DFT results

compound	theory	remark	calculated slab Eg [eV]
amorphous SiO2/largely crystalline HfO2 with an oxide layer of 75% Rb and 25% U	r2SCAN with HSE06's opening	a learned potential made the glass	2.943
amorphous SiO₂/largely crystalline HfO₂ with a layer of Lu-Mg oxide containing 50% Lu and 50% Mg	r2SCAN with HSE06's opening	a learned potential made the glass	4.916
amorphous SiO₂/largely crystalline HfO₂ with a layer of Lu-V oxide containing 75% Lu and 25% V	r2SCAN with HSE06's opening	a learned potential made the glass	3.355
amorphous SiO2/largely crystalline HfO2 with an oxide layer of 50% Ce and 50% Sr	r2SCAN with HSE06's opening	a learned potential made the glass	2.718